Q: What does r2SCAN+rVV10 give for Si23.8Al7.9Ca4.3O63.9 glass (remark: a learned potential made the glass; the cells have voids)?
A: The ε_∞ is 2.36 and the zero-frequency dielectric constant is 5.77.

Q: What does r2SCAN+rVV10 give for Si13.4Hf13La11.9O43.8N17.9 glass (remark: a learned potential made the glass)?
A: The ε_∞ is 4.28 and the zero-frequency dielectric constant is 19.4.

Task: estimate the r2SCAN+rVV10 result for Mg14.6Al14.2Hf11.8O59.4 glass (remark: a learned potential made the glass).
Answer: ε_∞ 3.35 and zero-frequency dielectric constant 13.1

Q: What does r2SCAN+rVV10 give for amorphous Ta54Si18Hf17Al11 oxide (remark: a learned potential made the glass)?
A: The ε_∞ is 3.68 and the zero-frequency dielectric constant is 13.5.